First-principles data

PbCd5S5Te (space group P3m1) / M08-HX / theoretical minimum direct band gap 3.104 eV
CuRu2Ti3 (space group I4/mmm), I4/mmm-ordered, unlike-pair fraction 56% / r2SCAN / E_f -0.56 eV/atom
Co10Cu2MoW3 (space group P4/mmm), at p = 7.5 GPa / PBEsol / D(E) averaged from about 0.4 eV below to about 0.4 eV above E_F 0.990 states/eV per atom / spin polarization P close to the Fermi level -8.21 %
Ni7LaO12 (space group Im-3), at p = 3 GPa / r2SCAN / D(E) averaged from about 0.4 eV below to about 0.4 eV above E_F 0.265 states/eV per atom / spin polarization P close to the Fermi level 14.01 % / largest atomic spin magnetic moment 0.962 Bohr magnetons